First-principles data

Crystal & Case & Theory & Remark & O 1s binding energy shift without final-state effects, relative to the O average in the defect-free film [eV] & ΔE$_B$(O 1s, initial state) with respect to the same site in the defect-free cell [eV] \\
\hline
amorphous InGaZnO$_4$ & O atom (bonded to 2 Ga and 1 Zn; 3.48 Å from the defect) at an O vacancy holding one H (charge -1; as H on metal; the missing O was bonded to 1 Ga and 2 Zn; nearest metals Ga at 1.8 Å, Zn at 2.1 Å, In at 2.5 Å, Zn at 3.0 Å and Zn at 3.4 Å) & r2SCAN & not checked against measurements; a learned potential made the glass; metals trap two of the electrons, and in HSE06 such forms are almost never as stable as charge +1; includes a lasting rearrangement of the glass; without the cell's charged background, about 0.2 eV higher per unit of positive charge; with the core hole its sign may differ & 0.25 & 0.21 \\